PBEsol predicts that IrPd3 (Pm-3m, No. 221) has a density of electronic states g(E) within roughly 0.2 eV on either side of the Fermi level of 1.392 states/eV per atom. PBEsol gives Ir3Te4 (R-3m) (-0.8% biaxial strain in the (11-20) plane) a density of electronic states g(E) within roughly 0.2 eV on either side of the Fermi level of 0.818 states/eV per atom, an E(ε) − E(0) of 1.022 meV atom⁻¹ and a mean in-plane stress (negative in compression) of -0.951 GPa.